Calculated properties

crystal & symmetry & system & theory & result \\
\hline
Co2GaIr2Ti2Zn & #115 & - & PBEsol+DMFT & max. long-lived d moment (PM state) 0.471 μ_B; largest unscreened (instantaneous) d-shell local moment 1.562 μ_B; QP mass enhancement 1.682 \\
PdPt2Ta & #59 & - & PBEsol+DMFT & max. long-lived d moment (PM state) 0.020 μ_B; largest unscreened (instantaneous) d-shell local moment 0.787 μ_B; QP mass enhancement 1.011 \\
Nb5Si3 & I4/mcm & at 8 GPa & PBEsol+DMFT & max. long-lived d moment (PM state) 0.071 μ_B; largest unscreened (instantaneous) d-shell local moment 1.717 μ_B; QP mass enhancement 1.088 \\
Fe2Ni5Pt2 & #12 & - & PBEsol+DMFT & max. long-lived d moment (PM state) 2.461 μ_B; largest unscreened (instantaneous) d-shell local moment 2.726 μ_B \\
Au5Ni4 & #139 & - & PBEsol+DMFT & max. long-lived d moment (PM state) 0.417 μ_B; largest unscreened (instantaneous) d-shell local moment 1.014 μ_B; QP mass enhancement 2.754 \\
MnAg2 & C2/m & - & PBEsol+DMFT & max. long-lived d moment (PM state) 3.875 μ_B; largest unscreened (instantaneous) d-shell local moment 3.941 μ_B \\
Ba2CoNiSb2 & #187 & - & PBEsol+DMFT & max. long-lived d moment (PM state) 1.445 μ_B; largest unscreened (instantaneous) d-shell local moment 1.686 μ_B \\
Ba3Fe2O9Sn & #164 & - & PBEsol+DMFT & max. long-lived d moment (PM state) 3.878 μ_B; largest unscreened (instantaneous) d-shell local moment 4.025 μ_B \\